Compound & Symmetry & System & Method & Remark & Result \\
\hline
gas-phase ligand-exchange reaction CuI + SiH2Cl2 → CuCl + SiH2ClI & - & - & PW6B95-D3(BJ)//ωB97X-D3(BJ) & not checked against measurements; the saddle lies below the separated products & enthalpy barrier at 298 K with respect to the free reactants on the singlet potential energy surface 13.4 kJ/mol \\
diamond-cubic Ge & - & divacancy (Va_Ge–Va_Ge), at the measured lattice, charge -1, spin 1/2, about Cs symmetry, nucleus: Ge with 4 Ge at 2.45 to 2.54 Å, 3.97 Å from the atom with the most spin, mean of 2 alike & PBEsol on HSE06 geometries & this charge is never the stable one; another electronic state than HSE06's; may be spin-contaminated; the isotropic part lacks core polarization & a_iso(⁷³Ge) -10.3 MHz; ⁷³Ge axial hyperfine parameter b (defined by A∥ = a + 2b) -1.41 MHz \\
wurtzite ZnO & P63mc & Si on Zn's site, charge +2, no free-carrier scattering, 1e20 defects/cm³ & PBEsol (partly with r2SCAN force constants) + T-matrix and Boltzmann transport & the same calculation in r2SCAN missed its lab check on dopants that give free carriers; the defect's scattering is probably a little low; the longest shear waves are probably too slow & average phonon-defect scattering rate at 0.5 THz 0.023 ns⁻¹; average phonon-defect scattering rate at 1 THz 0.37 ns⁻¹ \\
cubic Y2O3 & - & Hf-on-Y substitution (Hf_Y), Wyckoff position 24d, coordinated by 6 O at an average distance of 2.28 Å & DD-RSH-CAM & this charge state isn't settled & closest hafnium–oxygen distance, charge state +1 2.10 Å; hafnium displacement from the lattice site in the +1 charge state 0.03 Å; closest hafnium–oxygen distance, charge state -1 2.08 Å; hafnium displacement from the lattice site in the -1 charge state 0.43 Å \\